Computed values

Compound  Symmetry  Case  Functional  Result
TiHfSr₂O₆  No. 38  (010) plane strained biaxially by -1.6%  PBEsol  longest distance from Sr to its first shell of neighbours 3.029 Å; strain normal to the (010) plane 1.095 %
Ga₆N₅P  No. 156  -  PBE+D3  density of states within about 0.4 eV of the Fermi level 0.044 states/eV per atom
IrOTe  No. 156  -  rev-vdW-DF2  volume 16.9 Å³/atom
W₂Se₃Te  No. 156  -  PBE+D3(BJ)  lattice constant a 3.333 Å; lattice constant c 26.05 Å; density 9.701 g/cm³; mean distance to the nearest neighbour 2.570 Å